DFT results

We ran r2SCAN on the rutile-type TaO2 (1 1 0) surface (terminated by O over Ta2O2) and found that its surface energy is 1.27 J/m².

When In on Ag's site in delafossite AgInO2 (R-3m) is calculated with HSE06 (remark: further charges may be stable), the transition level above valence band (+2/+1) is 0.50 eV, the transition level below conduction band (+2/+1) is 1.11 eV, the transition level above valence band (+1/0) is 1.12 eV and the transition level below conduction band (+1/0) is 0.50 eV.

When the complex formed by an Al dopant on a Zr site and a La dopant on a Zr site in ordered Hf0.5Zr0.5O2 (Pc, no. 7) (modeled as an ordered alloy) is calculated with PBE0 (remark: the host may rearrange around Al_Zr–La_Zr(0)), the transition level above valence band (0/-2) is 1.97 eV.

When the Al1 Rh1 Y4 (1 0 0) surface (F-43m, no. 216) (terminated by 2 Al over Y) is calculated with r2SCAN, the work function is 3.48 eV.

We ran r2SCAN+rVV10 with HSE06 band edges on a Mn dopant on a Cu site in Cu2 Si1 Te3 (Cc, no. 9) (Wyckoff position 4a (0.01, 0.25, 0.5)) and found that its unpaired electrons (charge +1) is 5 and its unpaired electrons (charge 0) is 4.

When the In1 Pb8 Rb5 (01-12) surface (R-3m, no. 166) (terminated by Rb (out of RbPb) over Pb (out of RbPb) and Rb) is calculated with r2SCAN, the calculated gap at face is 0.30 eV.

When the complex formed by an Al dopant on a Si site and an O-site vacancy in Hf1 O4 Si1 (I41/amd, no. 141) is calculated with HSE06, the transition level above valence band (+2/+1) is 0.53 eV, the transition level below conduction band (+2/+1) is 6.71 eV, the transition level above valence band (+1/0) is 3.94 eV, the transition level below conduction band (+1/0) is 3.30 eV, the transition level above valence band (0/-1) is 4.15 eV and the transition level below conduction band (0/-1) is 3.09 eV.

We ran r2SCAN on the Co2 Ga3 Mn1 (0 0 1) surface (P4/mmm, no. 123) (terminated by Mn over Ga and, on the other side, terminated by Ga over Co, Ga and Co) and found that its mean surface energy is 1.66 J/m² and its mean tensile surface stress averaged over directions is -1.0 N/m.

We ran r2SCAN on the Cu2 Mg1 Se3 Si1 Te1 (0 0 1) surface (Cm, no. 8) (terminated by a half layer of Cu over TeSe, from the bulk band edges) and found that its electron affinity is 3.61 eV.

We ran r2SCAN with HSE06 band edges on interstitial H in Ba1 Ga1 Nd1 O4 (P212121, no. 19) (at the allowed chemical potentials that minimize its formation energy) and found that its formation energy with Fermi level at valence band top (charge +1) is -1.70 eV and its formation energy with Fermi level at valence band top (charge -1) is 4.77 eV.

When the complex formed by an O dopant on an As site and an As-site vacancy in ZB GaAs is calculated with r2SCAN (remark: the host may rearrange around O_As–v_As(0); O_As–v_As can rearrange into a lower defect), the metastable transition level above valence band (+1/0) is 0.15 eV and the metastable transition level above valence band (0/-1) is 1.00 eV.

We ran HSE06 on the (001) surface of Sr2SnO4 (P42/ncm) (ending in 2 O over 2 Sr, from the bulk band edges) and found that its ionization potential is 5.33 eV.